DFT results

DFT-r2SCAN run on CaFe2PAs (I4mm, No. 107), neutral arsenic-on-phosphorus antisite, simulation box of 25 atoms finished: DOS near EF (about ±0.4 eV) = 0.501 states/eV per atom
PET-OMat-S (machine-learned potential) run on Ag4AlIn3Te8 (silver aluminum indium telluride) (C2, No. 5) finished: transverse sound velocity vt of the polycrystalline aggregate = 1.559 km/s, θD from elastic constants = 160.6 K
PBE+D3(BJ) run on tungstenite (tungsten disulfide) (P6_3/mmc, No. 194), neutral tungsten vacancy, in the sulfur-rich limit, using a cell of 24 atoms finished: ΔEf = 3.6 eV
DFT-PBEsol run on tetragonal lead titanate (P4mm, No. 99), oxygen-site hydrogen (next to 1 Ti), 8.33% H substitution (remark: doubtful: the moment doesn't fit the electron count, so bands are partly filled on this k-mesh) finished: net spin magnetisation per cell = 0.870 μB, maximum site-projected spin moment = 0.270 μB
DFT-PBEsol run on intermetallic Al2Ti (Fm-3m, No. 225), (111)-oriented surface, d_slab = 14.2 Å (remark: doubtful: the cells may differ in a second way, such as a distortion that only some of them made, so their differences needn't come from the stated change) finished: DOS near EF (about ±0.2 eV) = 1.141 states/eV per atom
DFT-r2SCAN run on WSi2 (tungsten disilicide), (001) film, approximately 8 Å thick finished: DOS near EF (about ±0.2 eV) = 0.486 states/eV per atom
DFT-r2SCAN run on CdZnO2 (P3m1), (11-20) surface, 10.1 Å film finished: calculated E_gap = 1.0 eV
vdW-DF2 run on Ni3Sb (Pmmn), (100) surface, 4.3 Å film (remark: doubtful: it includes the strain energy of another functional's geometry) finished: surface energy σ = 0.8 J m⁻²
DFT-HSE06 run on Mo2Se3Te (P3m1), Sb substituting for Te, 1 in 4 (remark: doubtful) finished: net spin magnetisation per cell = 0.499 μB, maximum site-projected spin moment = 0.059 μB
optB86b-vdW run on CuZr2, (001) film, about 11 Å thick finished: WF = 4.2 eV
PBE+D3(BJ) run on NbWMo2S8 (niobium tungsten molybdenum sulfide) (P3m1, No. 156), neutral sulfur vacancy (site 5 of 8), simulation box of 36 atoms (remark: doubtful) finished: DOS near EF (about ±0.4 eV) = 0.237 states/eV per atom
DFT-PBEsol run on Y2Sc3N5 (yttrium scandium nitride) (C2/m, No. 12), neutral yttrium-on-scandium antisite (site 2 of 2), 30-atom supercell, referenced to the pure elements finished: ΔEf = 0.5 eV